DFT results

[r2SCAN] CoFeP (Pnma, No. 62): bulk modulus K = 192 GPa
[r2SCAN] Ti7WCo16Ge8 (Fm-3m): formation energy per atom = -0.43 eV atom⁻¹